Computed values

Task: estimate the DFT (LDA) result for TaW2MoSe8 (P3m1) (-2.4% (0001) biaxial strain).
Answer: electronic density of states near the Fermi level (within about 0.4 eV) 0.223 states/eV per atom

Task: estimate the PBE+D3(BJ) result for monoclinic InSe (P = 1 GPa).
Answer: lowest q = 0 optical phonon frequency ν_opt (minus sign if imaginary) 43.34 cm-1

Task: estimate the DFT (LDA) result for Na5PF2 (P4/mmm) (at 12 GPa) (remark: doubtful).
Answer: electronic density of states near the Fermi level (within about 0.2 eV) 0.124 states/eV per atom

Q: What does DFT-PBE give for a freestanding sheet of Sn2PtS2Se4 (under an in-plane biaxial strain of +0.8%)?
A: The VBM depth below vacuum is 6.01 eV.

Q: What does PET-MAD-S 1.6+D3(BJ) (machine-learned potential) give for SiPCl (Ima2) (remark: doubtful: it relaxed to a cell whose proportions differ from the given one's by over 8%)?
A: The E_f is -0.25 eV per atom.

Q: What does DFT-HSE06 give for Cs3BrI2 (P4/mmm) (+1.5% biaxial strain in (001), no Poisson relaxation)?
A: The computed band gap is 4.93 eV.

Task: estimate the DFT-PBEsol result for TiN (fixed ZrN cell).
Answer: electronic density of states near the Fermi level (within about 0.2 eV) 0.575 states/eV per atom and ⟨vF⟩ 5.558 10⁵ m/s

Q: What does DFT-PBEsol give for α-BeSO4 (ε_[110] = -2%, uniaxial)?
A: The strain energy is 1.177 meV/atom and the stress along the uniaxial loading direction (positive for tension) is -1.063 GPa.

Q: What does PBE+D3(BJ) give for bismoclite (BiOCl) (ε_[110] = +4.5%, uniaxial)?
A: The strain averaged over the two transverse directions is -1.498 %.

Q: What does DFT-PBEsol give for Y2GaInN4 (I-4m2)?
A: The computed band gap is 1.44 eV.

Task: estimate the DFT-PBEsol result for Zr4CN3 (Cmmm).
Answer: electronic density of states near the Fermi level (within about 0.2 eV) 0.289 states/eV per atom

Q: What does MACE-MPA-0 (machine-learned potential) give for Sr2BiNbO6 (P4/mmm)?
A: The lowest q = 0 optical phonon frequency ν_opt (minus sign if imaginary) is -174.5 cm-1.

Q: What does HSE06@PBE give for InGaAl2Sb4 (Cm)?
A: The computed direct gap Eg,dir is 1.068 eV.

When unstrained CdS (sphalerite, F-43m) is measured, the band gap is 2.42 eV (298 K).
Task: estimate the DFT-PBEsol result for CdS (P63mc) (+1% (10-10) biaxial strain).
Answer: computed direct gap Eg,dir 0.857 eV

Q: What does PET-OMat-S (machine-learned potential) give for SrB6 (Pm-3m)?
A: The lowest q = 0 optical phonon frequency ν_opt (minus sign if imaginary) is 169.9 cm-1.

Q: What does PET-MAD-S 1.6 (machine-learned potential) give for Sc4AlN5 (Immm) (+2.4% biaxial strain in the (010) plane, other dimensions held)?
A: The strain energy is 18.78 meV/atom and the average in-plane stress (tensile positive) is 10.85 GPa.